Calculated properties

1. AgTl (Pm-3m): DFT (r2SCAN) magnetic moment per atom 0.00 μB/atom
2. Ba3Ir4Si4 (I-43m): DFT-PBEsol magnetic moment per atom 0.00 μB/atom
3. rocksalt lanthanum antimonide (No. 225): DFT (r2SCAN) magnetic moment per atom 0.00 μB/atom
4. RbRhAs (No. 129): vdW-DF3-opt2 magnetic moment per atom 0.00 μB/atom
5. Nb2Ni3S8 (Pbam): DFT (r2SCAN) magnetic moment per atom 0.00 μB/atom
6. AuBe2 (Fd-3m): DFT (r2SCAN) magnetic moment per atom 0.00 μB/atom
7. TiP2OS6 (No. 43): DFT (r2SCAN) magnetic moment per atom 0.00 μB/atom
8. Ba3HfO5 (No. 25): DFT (r2SCAN) magnetic moment per atom 0.00 μB/atom
9. BaSnS2 (P21/c): DFT (r2SCAN) magnetic moment per atom 0.00 μB/atom
10. SrNiGe (No. 62): DFT (r2SCAN) magnetic moment per atom 0.00 μB/atom
11. LaI3 (lanthanum triiodide) (No. 63): r²SCAN+rVV10 magnetic moment per atom 0.00 μB/atom
12. Mg2GaB2 (No. 194): DFT (r2SCAN) magnetic moment per atom 0.00 μB/atom
13. LaNi2H5 (Cmm2): DFT (r2SCAN) magnetic moment per atom 0.00 μB/atom
14. TmNi2In (No. 225): DFT (r2SCAN) (remark: 4f moments left out) magnetic moment per atom 0.00 μB/atom
15. LiCoH3 (Pm-3m): DFT-PBE magnetic moment per atom 0.00 μB/atom
16. Y2SnSe (No. 166): DFT (r2SCAN) magnetic moment per atom 0.00 μB/atom
17. HgSi2O4 (No. 166): DFT (r2SCAN) magnetic moment per atom 0.00 μB/atom
18. LaGeAsO6 (No. 149): DFT (r2SCAN) magnetic moment per atom 0.00 μB/atom
19. TlP2N3F2 (Fdd2): DFT (r2SCAN) magnetic moment per atom 0.00 μB/atom
20. C15 HfW2 (Fd-3m): DFT (r2SCAN) magnetic moment per atom 0.00 μB/atom
21. ScTaOs2 (No. 225): DFT (r2SCAN) magnetic moment per atom 0.00 μB/atom
22. Ni4Bi13I6 (P2/m): r²SCAN+rVV10 magnetic moment per atom 0.00 μB/atom
23. K2CrAs (No. 63): r²SCAN+rVV10 magnetic moment per atom 0.00 μB/atom
24. KAlMo2O8 (potassium aluminum molybdate) (No. 164): DFT (r2SCAN) magnetic moment per atom 0.00 μB/atom